{"compound": "an N vacancy near the interface of Al2SiO5 on GaN(0001)", "system": "1.5 Å into the GaN from interface 1, the Ga face, (0001), of GaN against Al2SiO5", "method": "HISS", "remark": "one site in one model; a metastable level in HSE06; the same calculation in HSE06 missed its lab check", "defect transition level (0/-1) above EV of GaN [eV]": 3.26}
{"compound": "N vacancy plus H close to the interface between Si3N4 and a polar face of GaN", "system": "Ga-face GaN(0001)/Si3N4, interface no. 1, 1.4 Å on the GaN side", "method": "DFT-HSE06", "remark": "one site in one model; one charge is only metastable; the passivant doesn't stay bonded at the defect; the defect moves or rebonds away from this site; its depth differs with its charge; this method missed its lab check", "defect transition level (0/-1) above EV of GaN [eV]": 3.34, "defect transition level (-1/-2) above EV of GaN [eV]": 3.50}
{"compound": "an O vacancy with added H near the interface of SiO2 on the polar faces of GaN", "system": "1.4 Å into the amorphous SiO2 from interface 2, the N face, (000-1), of GaN against SiO2", "method": "HISS", "remark": "one site in one model; a metastable level in HSE06; its depth differs with its charge; the same calculation in HSE06 missed its lab check", "defect transition level (0/-1) above EV of GaN [eV]": 3.43}
{"compound": "interstitial H atom near the interface of HfO2 with GaN(0001)", "system": "5.1 Å into GaN from interface 2, N face (000-1) of GaN against HfO2, bonded to 1 N at charge +1 and to 3 Ga at charge -1", "method": "DFT-HSE06", "remark": "one site in one model; a metastable level; this method missed its lab check", "defect transition level (0/-1) above EV of GaN [eV]": 1.82, "(0/-1) charge transition level below the CBM of GaN [eV]": 1.39, "(0/-1) charge transition level above the VBM of amorphous HfO2 [eV]": 2.45, "trap level (0/-1) below EC of a-HfO2 [eV]": 3.10}
{"compound": "Al2O3/GaN(0001) interface with a nearby nitrogen vacancy", "system": "N-face GaN(000-1)/Al2O3, interface no. 2, 6.2 Å on the GaN side", "method": "HISS", "remark": "one site in one model; the same calculation in HSE06 missed its lab check", "defect transition level (+3/+1) above EV of GaN [eV]": 0.79, "defect transition level (+1/0) above EV of GaN [eV]": 3.52, "defect transition level (0/-1) above EV of GaN [eV]": 3.61}